First-principles data

| formula | system | method | remark | Bader charge of the reacting Si atom at the transition state [e] | Bader charge of the reacting O atom at the transition state [e] | Bader charge of the reacting C atom at the transition state [e] | Bader charge of the reacting Cl atom at the transition state [e] |
|---|---|---|---|---|---|---|---|
| amorphous SiO₂ with 1.4 free OH per nm² | ligand transfer O* + COCl2 → O-COCl* + Cl*, which hands Cl to a top Si atom (originally bonded to 4 O), periodic surface cell, 1.45 nm² in area | r²SCAN+rVV10 | one patch of a glass that a learned potential made; the site is in a strained three-membered ring; the surface is metastable, as it has a lower form | 3.29 | -1.42 | 1.65 | -0.52 |